DFT results

FeAuAs4 (space group #10) by optB88-vdW → density of states N(E) averaged over approximately E_F ± 0.2 eV 0.441 states/eV per atom
PtTi4Al5 (space group P4/m), +2.4% uniaxial strain along [001] by HSE06 → density of states N(E) averaged over approximately E_F ± 0.2 eV 0.354 states/eV per atom
In2GaP3 (space group #71) by r²SCAN-L → density of states N(E) averaged over approximately E_F ± 0.2 eV 0.546 states/eV per atom
Ca5Pb4Al (space group #123) by rev-vdW-DF2 → density of states N(E) averaged over approximately E_F ± 0.2 eV 0.411 states/eV per atom
LiS8 (space group #8), at 1.5 GPa by r2SCAN → density of states N(E) averaged over approximately E_F ± 0.2 eV 0.196 states/eV per atom
Ba4Mg3Cu (space group #123) by r2SCAN → density of states N(E) averaged over approximately E_F ± 0.2 eV 0.957 states/eV per atom
In2NSb (space group #160) by r2SCAN → density of states N(E) averaged over approximately E_F ± 0.2 eV 0.277 states/eV per atom, Fermi velocity averaged over the Fermi surface 5.129 10⁵ m/s
TiSe3 (space group Cmcm) by LDA → density of states N(E) averaged over approximately E_F ± 0.2 eV 0.180 states/eV per atom